First-principles data

H interstitial near the amorphous HfO2/amorphous In2O3 interface, d = 3.2 Å from interface 1 into a-In2O3, bonding: 1 O (q = +1), 1 In (q = -1) | TASK (remark: one site in one model; one charge is only metastable; includes a wider rearrangement of the stack; the same calculation in HSE06 missed its lab check) | transition level above valence band of amorphous In2O3 (+1/0): 6.03 eV